| Compound | Case | Theory | O(2p) character of the hole left by vertical ionisation [%] | C(2p) character of the hole left by vertical ionisation [%] | H(1s) character of the hole left by vertical ionisation [%] | RMS radius of the orbital vacated by vertical ionization [Å] |
|---|---|---|---|---|---|---|
| gaseous Ti(OMe)3(OSiMe3) | name: trimethoxo(trimethylsiloxo)titanium | ωB97M-V//ωB97X-D3(BJ) | 48 | 37 | 5 | 2.4 |